{"compound": "Ti4ZnCoN2", "space_group": "Amm2", "method": "RPA@r²SCAN", "remark": "doubtful: the cell and its end members may not have kept one structure", "ΔH_mix relative to Ti2ZnN (Cmcm) and Ti2CoN (Cmcm) [meV/atom]": -16.32}